DFT results

With scalar-relativistic LDA, we obtain for the Zn–Tc pair (neutral atoms, isolated) (lowest potential curve found, separated-atom asymptote set to zero) (remark: not checked against measurements) a potential energy of interaction with the atoms 2.2 Å apart of -0.618 eV and a potential energy of interaction with the atoms 2.4 Å apart of -0.949 eV.

Calculations on the Al–Fe pair (neutral atoms, isolated) (lowest potential curve found, separated-atom asymptote set to zero) with scalar-relativistic LDA (remark: not checked against measurements) yield a potential energy of interaction with the atoms 0.45 Å apart of 919.9 eV, a potential energy of interaction with the atoms 0.5 Å apart of 676.3 eV, a potential energy of interaction with the atoms 0.6 Å apart of 391.3 eV, a potential energy of interaction with the atoms 0.7 Å apart of 241.0 eV, a potential energy of interaction with the atoms 0.8 Å apart of 147.6 eV and a potential energy of interaction with the atoms 0.9 Å apart of 88.14 eV.

Calculations on the W–Bi pair (neutral atoms, isolated) (lowest potential curve found, separated-atom asymptote set to zero) with scalar-relativistic LDA (remark: not checked against measurements; lacks spin-orbit coupling, which matters here) yield a potential energy of interaction with the atoms 1.2 Å apart of 148.1 eV, a potential energy of interaction with the atoms 1.3 Å apart of 97.52 eV, a potential energy of interaction with the atoms 1.4 Å apart of 64.00 eV, a potential energy of interaction with the atoms 1.5 Å apart of 41.95 eV, a potential energy of interaction with the atoms 1.6 Å apart of 26.61 eV and a potential energy of interaction with the atoms 1.8 Å apart of 8.866 eV.

Calculations on a homonuclear pair of neutral cesium atoms in isolation (lowest potential curve found, separated-atom asymptote set to zero) with scalar-relativistic ωB97M-V (remark: not checked against measurements) yield a potential energy of interaction with the atoms 0.35 Å apart of 10644.7 eV, a potential energy of interaction with the atoms 0.4 Å apart of 7375.2 eV, a potential energy of interaction with the atoms 0.45 Å apart of 5280.3 eV, a potential energy of interaction with the atoms 0.5 Å apart of 3845.6 eV, a potential energy of interaction with the atoms 0.6 Å apart of 2118.1 eV and a potential energy of interaction with the atoms 0.7 Å apart of 1296.1 eV.

Calculations on an isolated pair of neutral S and Re atoms (lowest electronic state found, relative to the separate atoms) with scalar-relativistic r²SCAN (remark: not checked against measurements) yield a potential energy of interaction with the atoms 0.6 Å apart of 908.7 eV, a potential energy of interaction with the atoms 0.7 Å apart of 536.2 eV, a potential energy of interaction with the atoms 0.8 Å apart of 327.4 eV and a potential energy of interaction with the atoms 0.9 Å apart of 201.2 eV.

Calculations on the Be–Rb pair (neutral atoms, isolated) (lowest potential curve found, separated-atom asymptote set to zero) with scalar-relativistic PBE0 (remark: not checked against measurements) yield a potential energy of interaction with the atoms 2.4 Å apart of 0.864 eV, a potential energy of interaction with the atoms 2.6 Å apart of 0.486 eV, a potential energy of interaction with the atoms 2.8 Å apart of 0.120 eV and a potential energy of interaction with the atoms 3 Å apart of -0.109 eV.

Calculations on the Ne–Hf pair (neutral atoms, isolated) (lowest potential curve found, separated-atom asymptote set to zero) with scalar-relativistic Hartree-Fock (remark: not checked against measurements; lacks spin-orbit coupling, which matters here) yield a potential energy of interaction with the atoms 1.4 Å apart of 14.61 eV, a potential energy of interaction with the atoms 1.5 Å apart of 9.701 eV, a potential energy of interaction with the atoms 1.6 Å apart of 6.545 eV, a potential energy of interaction with the atoms 1.8 Å apart of 3.146 eV, a potential energy of interaction with the atoms 2 Å apart of 1.660 eV and a potential energy of interaction with the atoms 2.2 Å apart of 1.004 eV.

Calculations on the Sc–Br pair (neutral atoms, isolated) (lowest potential curve found, separated-atom asymptote set to zero) with scalar-relativistic CCSD(T) (remark: not checked against measurements) yield a potential energy of interaction with the atoms 1.3 Å apart of 37.29 eV, a potential energy of interaction with the atoms 1.4 Å apart of 24.08 eV, a potential energy of interaction with the atoms 1.5 Å apart of 14.96 eV, a potential energy of interaction with the atoms 1.6 Å apart of 8.608 eV, a potential energy of interaction with the atoms 1.8 Å apart of 1.135 eV and a potential energy of interaction with the atoms 2 Å apart of -2.274 eV.

With scalar-relativistic Hartree-Fock, we obtain for the Fe–Sr pair (neutral atoms, isolated) (lowest potential curve found, separated-atom asymptote set to zero) (remark: not checked against measurements) a potential energy of interaction with the atoms 2 Å apart of 5.338 eV, a potential energy of interaction with the atoms 2.2 Å apart of 3.559 eV and a potential energy of interaction with the atoms 2.4 Å apart of 2.353 eV.

With scalar-relativistic MP2, we obtain for the Ar–Ba pair (neutral atoms, isolated) (lowest potential curve found, separated-atom asymptote set to zero) (remark: not checked against measurements) a potential energy of interaction with the atoms 0.9 Å apart of 273.1 eV, a potential energy of interaction with the atoms 1 Å apart of 191.3 eV, a potential energy of interaction with the atoms 1.1 Å apart of 134.7 eV, a potential energy of interaction with the atoms 1.2 Å apart of 94.41 eV, a potential energy of interaction with the atoms 1.3 Å apart of 67.12 eV and a potential energy of interaction with the atoms 1.4 Å apart of 48.62 eV.

Calculations on the Zr–La pair (neutral atoms, isolated) (lowest potential curve found, separated-atom asymptote set to zero) with scalar-relativistic Hartree-Fock (remark: not checked against measurements) yield a potential energy of interaction with the atoms 0.8 Å apart of 643.7 eV, a potential energy of interaction with the atoms 0.9 Å apart of 415.4 eV, a potential energy of interaction with the atoms 1 Å apart of 276.9 eV, a potential energy of interaction with the atoms 1.1 Å apart of 187.1 eV, a potential energy of interaction with the atoms 1.2 Å apart of 126.7 eV and a potential energy of interaction with the atoms 1.3 Å apart of 85.93 eV.

With scalar-relativistic PBE0, we obtain for the Rh–Ir pair (neutral atoms, isolated) (lowest potential curve found, separated-atom asymptote set to zero) (remark: not checked against measurements; lacks spin-orbit coupling, which matters here) a potential energy of interaction with the atoms 1.1 Å apart of 147.1 eV, a potential energy of interaction with the atoms 1.2 Å apart of 88.68 eV, a potential energy of interaction with the atoms 1.3 Å apart of 53.04 eV, a potential energy of interaction with the atoms 1.4 Å apart of 31.28 eV, a potential energy of interaction with the atoms 1.5 Å apart of 17.64 eV and a potential energy of interaction with the atoms 1.6 Å apart of 9.244 eV.

With scalar-relativistic PBE0, we obtain for the B–La pair (neutral atoms, isolated) (lowest potential curve found, separated-atom asymptote set to zero) (remark: not checked against measurements) a potential energy of interaction with the atoms 1.6 Å apart of 0.748 eV, a potential energy of interaction with the atoms 1.8 Å apart of -1.734 eV and a potential energy of interaction with the atoms 2 Å apart of -2.554 eV.

With scalar-relativistic ωB97M-V, we obtain for the F–Zr pair (neutral atoms, isolated) (lowest potential curve found, separated-atom asymptote set to zero) (remark: not checked against measurements) a potential energy of interaction with the atoms 1 Å apart of 45.83 eV, a potential energy of interaction with the atoms 1.1 Å apart of 26.12 eV, a potential energy of interaction with the atoms 1.2 Å apart of 13.54 eV, a potential energy of interaction with the atoms 1.3 Å apart of 5.391 eV, a potential energy of interaction with the atoms 1.4 Å apart of 0.151 eV and a potential energy of interaction with the atoms 1.5 Å apart of -3.102 eV.

Calculations on the Kr–Mo pair (neutral atoms, isolated) (lowest potential curve found, separated-atom asymptote set to zero) with scalar-relativistic CCSD(T) (remark: not checked against measurements) yield a potential energy of interaction with the atoms 1.6 Å apart of 18.35 eV, a potential energy of interaction with the atoms 1.8 Å apart of 8.639 eV, a potential energy of interaction with the atoms 2.2 Å apart of 2.262 eV, a potential energy of interaction with the atoms 2.4 Å apart of 1.118 eV, a potential energy of interaction with the atoms 2.6 Å apart of 0.565 eV and a potential energy of interaction with the atoms 2.8 Å apart of 0.288 eV.

Calculations on the Na–Ca pair (neutral atoms, isolated) (lowest potential curve found, separated-atom asymptote set to zero) with scalar-relativistic r²SCAN (remark: not checked against measurements) yield a potential energy of interaction with the atoms 0.9 Å apart of 87.48 eV, a potential energy of interaction with the atoms 1 Å apart of 62.07 eV, a potential energy of interaction with the atoms 1.1 Å apart of 43.77 eV, a potential energy of interaction with the atoms 1.2 Å apart of 30.55 eV, a potential energy of interaction with the atoms 1.3 Å apart of 21.33 eV and a potential energy of interaction with the atoms 1.4 Å apart of 15.03 eV.

Calculations on an isolated pair of neutral He and Cd atoms (lowest electronic state found, relative to the separate atoms) with scalar-relativistic PBE0 (remark: not checked against measurements) yield a potential energy of interaction with the atoms 0.7 Å apart of 78.72 eV, a potential energy of interaction with the atoms 0.8 Å apart of 50.69 eV, a potential energy of interaction with the atoms 0.9 Å apart of 33.18 eV, a potential energy of interaction with the atoms 1 Å apart of 21.92 eV, a potential energy of interaction with the atoms 1.1 Å apart of 14.66 eV and a potential energy of interaction with the atoms 1.2 Å apart of 9.962 eV.

Calculations on the Si–Lu pair (neutral atoms, isolated) (lowest potential curve found, separated-atom asymptote set to zero) with scalar-relativistic LDA (remark: not checked against measurements) yield a potential energy of interaction with the atoms 2 Å apart of -1.080 eV and a potential energy of interaction with the atoms 2.2 Å apart of -2.599 eV.

Calculations on an isolated pair of neutral He and Ca atoms (lowest electronic state found, relative to the separate atoms) with scalar-relativistic LDA (remark: not checked against measurements) yield a potential energy of interaction with the atoms 1.2 Å apart of 8.102 eV, a potential energy of interaction with the atoms 1.3 Å apart of 5.506 eV, a potential energy of interaction with the atoms 1.4 Å apart of 3.745 eV, a potential energy of interaction with the atoms 1.5 Å apart of 2.570 eV, a potential energy of interaction with the atoms 1.6 Å apart of 1.797 eV and a potential energy of interaction with the atoms 1.8 Å apart of 0.965 eV.

With scalar-relativistic ωB97M-V, we obtain for the Te–Bi pair (neutral atoms, isolated) (lowest potential curve found, separated-atom asymptote set to zero) (remark: not checked against measurements; lacks spin-orbit coupling, which matters here) a potential energy of interaction with the atoms 2 Å apart of 3.999 eV, a potential energy of interaction with the atoms 2.2 Å apart of -0.235 eV and a potential energy of interaction with the atoms 2.4 Å apart of -1.895 eV.

Calculations on the I–Hf pair (neutral atoms, isolated) (lowest potential curve found, separated-atom asymptote set to zero) with scalar-relativistic MP2 (remark: not checked against measurements) yield a potential energy of interaction with the atoms 0.6 Å apart of 2207.6 eV, a potential energy of interaction with the atoms 0.7 Å apart of 1258.6 eV, a potential energy of interaction with the atoms 0.8 Å apart of 741.9 eV, a potential energy of interaction with the atoms 0.9 Å apart of 458.2 eV and a potential energy of interaction with the atoms 1 Å apart of 294.8 eV.

Calculations on the Ag–Re pair (neutral atoms, isolated) (lowest potential curve found, separated-atom asymptote set to zero) with scalar-relativistic PBE0 (remark: not checked against measurements; lacks spin-orbit coupling, which matters here) yield a potential energy of interaction with the atoms 1.8 Å apart of 7.689 eV, a potential energy of interaction with the atoms 2 Å apart of 2.514 eV, a potential energy of interaction with the atoms 2.2 Å apart of 0.276 eV and a potential energy of interaction with the atoms 2.4 Å apart of -0.621 eV.

Calculations on the Ne–Ca pair (neutral atoms, isolated) (lowest potential curve found, separated-atom asymptote set to zero) with scalar-relativistic ωB97M-V (remark: not checked against measurements) yield a potential energy of interaction with the atoms 0.125 Å apart of 10094.0 eV, a potential energy of interaction with the atoms 0.15 Å apart of 7396.9 eV, a potential energy of interaction with the atoms 0.2 Å apart of 4294.5 eV, a potential energy of interaction with the atoms 0.25 Å apart of 2689.7 eV, a potential energy of interaction with the atoms 0.3 Å apart of 1800.3 eV and a potential energy of interaction with the atoms 0.35 Å apart of 1277.1 eV.

Calculations on the B–Lu pair (neutral atoms, isolated) (lowest potential curve found, separated-atom asymptote set to zero) with scalar-relativistic MP2 (remark: not checked against measurements) yield a potential energy of interaction with the atoms 1.8 Å apart of -0.649 eV.